First-principles data

Tb2MgS4 in Fd-3m, (100) surface / r2SCAN / γ$_{surf}$: 0.6 J/m²
Li$_3$Zn$_4$NbS$_8$(100) surface in P2 / r2SCAN / γ$_{surf}$: 0.5 J/m²
calcite-type InBO$_3$(10-17) surface / r2SCAN / γ$_{surf}$: 1.2 J/m²
CaAl$_2$S$_4$(100) surface in I422 / r2SCAN / γ$_{surf}$: 0.2 J/m²
La$_4$Sc$_4$PSe$_{10}$Br(01-1) surface in P1 / r2SCAN / γ$_{surf}$: 0.6 J/m²
Li$_3$AlO$_3$(111) surface in C222$_1$ / r2SCAN / γ$_{surf}$: 1.0 J/m²
Ti$_5$NbC$_4$(101) surface in C2/m / r2SCAN / γ$_{surf}$: 2.2 J/m²
Hg(NO3)2 in Ccce, (010) surface / r2SCAN+D4 / γ$_{surf}$: 0.1 J/m²
Li8Th3HfTe12 in C2, (22-1) surface / r2SCAN / γ$_{surf}$: 0.4 J/m²
Rh4Ga2Al3 in I4/mmm, (001) surface / r2SCAN / γ$_{surf}$: 0.9 J/m²
Tc$_2$Si(110) surface in I4/mmm / r2SCAN / γ$_{surf}$: 2.4 J/m²
ordered Hf$_{0.5}$Zr$_{1.5}$N(0001) surface in P-3m1 / r2SCAN / γ$_{surf}$: 2.0 J/m²
BeAl$_2$SnN$_4$(116) surface in I-42m / r2SCAN (remark: may be polar) / γ$_{surf}$: 2.5 J/m²
CsAlWSi$_2$N$_5$(0001) surface in P3 / r2SCAN+rVV10 / γ$_{surf}$: 0.1 J/m²
NiGaSb in F-43m, (210) surface, no spin / r2SCAN / γ$_{surf}$: 0.8 J/m²
Cu2NiAl in P4/mmm, (110) surface, no spin / r2SCAN / γ$_{surf}$: 1.9 J/m²
Na3Li4SrAg2Mg2Te8 in Pm, (10-1) surface / r2SCAN / γ$_{surf}$: 0.3 J/m²
LiInSe$_2$(001) surface in P-4m2 / r2SCAN+rVV10 (remark: may be polar) / γ$_{surf}$: 1.1 J/m²
Y2BiSb in R-3m, (10-14) surface / r2SCAN / γ$_{surf}$: 0.6 J/m²
SmWN$_3$(001) surface in Pna2$_1$ / r2SCAN (remark: may be polar) / γ$_{surf}$: 1.8 J/m²
InGaO$_3$(011) surface in Pna2$_1$ / r2SCAN / γ$_{surf}$: 1.1 J/m²
LuIr2Ge2 in P4/nmm, (001) surface / r2SCAN / γ$_{surf}$: 1.6 J/m²
Li$_3$TaTe$_4$(100) surface in P-43m / r2SCAN+rVV10 / γ$_{surf}$: 0.3 J/m²
Ba$_4$SnO$_6$(11-20) surface in R-3c / r2SCAN / γ$_{surf}$: 0.7 J/m²